Calculated properties

With GGA-PBEsol, we obtain for V<sub>2</sub>Cu<sub>3</sub> (#139) a computed VBM–CBM gap of 0.0 eV.

Calculations on Cu2HgSnS4 (I-42m) (+1.5% biaxial strain in the (001) plane) with LDA yield a strain energy E<sub>s</sub> of 2.112 meV atom⁻¹ and a mean in-plane stress σ<sub>∥</sub> (positive = tensile) of 1.087 GPa.

With TASK, we obtain for ScCu<sub>2</sub>GaO<sub>4</sub> (#164) a computed VBM–CBM gap of 2.0 eV.

With r2SCAN+D3(BJ), we obtain for TiZr<sub>3</sub>SSe<sub>7</sub> (#156) ((0001) plane strained biaxially by -0.5%) a strain energy E<sub>s</sub> of 0.565 meV atom⁻¹ and a mean in-plane stress σ<sub>∥</sub> (positive = tensile) of -0.728 GPa.

With r²SCAN, we obtain for Sn<sub>2</sub>Si<sub>2</sub>CGe<sub>3</sub> (#38) (-3% uniaxial deformation along [001]) a maximum distance from Ge to its first-shell neighbors of 2.580 Å and a mean transverse normal strain of 0.950 %.

Calculations on ferroelectric LiTaO<sub>3</sub> (-1.5% uniaxial deformation along [0001]) with GGA-PBEsol (remark: without LO-TO splitting) yield a highest optical phonon frequency at Γ of 909 1/cm.

With OFR2, we obtain for HfAs<sub>2</sub> (#129) a mean atomic volume of 19 Å^3/atom.

With r2SCAN+D3(BJ), we obtain for HgWO<sub>4</sub> (#15) an ε<sub>s</sub> of 13.

Calculations on HgBr<sub>3</sub> (#5) with WC yield a computed VBM–CBM gap of 1.9 eV.

With BEEF-vdW, we obtain for Rh<sub>2</sub>InSn (#123) (remark: doubtful) a Fermi-surface average of v<sub>F</sub> of 3.930 10⁵ m/s.

With PBEsol+DMFT, we obtain for Ti<sub>2</sub>S (#164) a largest long-lived d-shell local moment in the paramagnetic state of 0.085 μB, a largest unscreened (instantaneous) d-shell local moment of 1.625 μB and a quasiparticle mass renormalization of 1.190.

Calculations on Bi2Te3 (C2/m) with HSE06+D3(BJ) (remark: doubtful: it includes the strain energy of another functional's geometry) yield a heat of formation of -0.2 eV/atom. When Bi2Te3 (R-3m) is measured, the formation enthalpy is -77.4 kJ/mol (298 K).

With GGA-PBEsol, we obtain for Mg<sub>2</sub>Pb<sub>2</sub>S<sub>3</sub>Se (#160) (remark: without LO-TO splitting) a highest optical phonon frequency at Γ of 332 1/cm.

With PET-OMat-S (machine-learned potential), we obtain for Cd<sub>5</sub>Hg<sub>2</sub>S<sub>6</sub>Se (#44) (+1% uniaxial deformation along [100]) a strain energy E<sub>s</sub> of 0.403 meV atom⁻¹ and a uniaxial stress σ (positive in tension) of 0.469 GPa.

Calculations on Cs4Li4PoTe3 (I4mm) with r²SCAN yield a wavenumber of the lowest-lying optical phonon at the Brillouin zone centre (negative if imaginary) of 45.72 1/cm.

With PET-OMat-S (machine-learned potential), we obtain for HgAl<sub>4</sub>As<sub>4</sub>Se (#160) an elastic stiffness c44 of 29.86 GPa, a ν (Hill average) of 0.267, a v<sub>L</sub> (polycrystal) of 4.807 km/s, an isotropic aggregate V<sub>S</sub> of 2.709 km/s and an elastic Debye temperature θ<sub>D</sub> of 308.1 K.